DFT results

[r²SCAN+rVV10] γ-MnS [P63mc]: heat of formation = -1.1 eV/atom [observed: MnS (cubic): formation enthalpy = -214.2 kJ/mol (298 K)]
[r²SCAN+rVV10] KMo2N2F5 [I4/mmm]: heat of formation = -2.0 eV/atom
[r2SCAN] YMnAl [R-3m]: heat of formation = -0.3 eV/atom
[r²SCAN+U+rVV10] rokühnite (FeCl2·2H2O): heat of formation = -1.2 eV/atom [observed: formation enthalpy = -955 kJ/mol for FeCl2(H2O)2 (298 K)]
[r2SCAN] karelianite (V2O3): heat of formation = -2.6 eV/atom [observed: formation enthalpy = -1210 kJ/mol, or -2.51 eV/atom (298 K)]
[PBE] LaCo4Mn3O12 [Im-3]: heat of formation = -1.5 eV/atom
[r²SCAN+U] GeVF6 [R-3]: heat of formation = -2.8 eV/atom
[r2SCAN] Li4IrO5 [C2/c]: heat of formation = -1.7 eV/atom
[r2SCAN] IrB2 [P6_3/mmc]: heat of formation = -0.1 eV/atom
[PBE] IrBi4Br2 [I4/m]: heat of formation = -0.3 eV/atom
[r2SCAN] CaPrGa2 [Amm2]: heat of formation = -0.6 eV/atom
[r²SCAN+rVV10] LiBiO2 [Iba2]: heat of formation = -1.6 eV/atom
[r²SCAN+U] NiScO3 [C2/m]: heat of formation = -2.3 eV/atom
[r²SCAN+rVV10] CuAu-type CuGaTe2: heat of formation = -0.3 eV/atom [observed: CuGaTe2 (I-42d): formation enthalpy = -168.2 kJ/mol]
[r²SCAN+D4] TaOI3 [C2/m]: heat of formation = -1.3 eV/atom
[r²SCAN+rVV10] WMoCl6 [C2/c]: heat of formation = -1.1 eV/atom